{"compound": "tetragonal Gd5Pd2Bi", "space_group": "I4/mcm, #140", "method": "GGA-PBE", "volume [Å³/atom]": 27.4}
{"compound": "orthorhombic TeO3", "space_group": "Pnma, #62", "method": "diffusion Monte Carlo on cohesion (with LDA's fixed nodes)", "cohesive energy by diffusion Monte Carlo [eV per atom]": 3.23}
{"compound": "Pb6As2S9", "space_group": "P-3", "method": "r2SCAN meta-GGA", "net moment [μB/atom]": 0.00}
{"compound": "hexagonal LaMgGa(21-31) slab", "space_group": "P-62m, #189", "method": "r2SCAN meta-GGA", "surface energy [J/m2]": 1.05}
{"compound": "rhombohedral NaSr3RuO6", "space_group": "R-3c, #167", "method": "r2SCAN meta-GGA", "calculated least direct gap [eV]": 1.63}
{"compound": "delafossite AuAlO2", "space_group": "R-3m, #166", "method": "r²SCANh", "volume [Å³/atom]": 11.1}
{"compound": "tetragonal HfMoSn4", "space_group": "I4/mcm, #140", "method": "r2SCAN meta-GGA", "density [g/cm³]": 9.15, "energy above competing phases [meV/atom]": 27, "cohesive energy [eV/atom]": 4.28, "states at Fermi level [per eV per atom]": 0.17}
{"compound": "NaOs2P2", "space_group": "I4/mmm", "method": "r²SCAN+rVV10", "energy of formation [eV/atom]": -0.39}
{"compound": "monoclinic LaHf3N5", "space_group": "Cm, #8", "method": "GGA-PBEsol", "net moment [μB/atom]": 0.00}
{"compound": "monoclinic FeTiO3", "space_group": "Cc, #9", "method": "r²SCAN+U", "lead of parallel spins over the best other order [meV per magnetic atom]": -22}
{"compound": "AgAuIn2Se4", "space_group": "Pc", "method": "r²SCAN+rVV10", "shear modulus [GPa]": 11, "Young's modulus [GPa]": 31}
{"compound": "tetragonal CsTlCu2Se2", "space_group": "P4mm, #99", "method": "r2SCAN meta-GGA", "density [g/cm³]": 6.72, "energy above competing phases [meV/atom]": 61, "cohesive energy [eV/atom]": 3.14}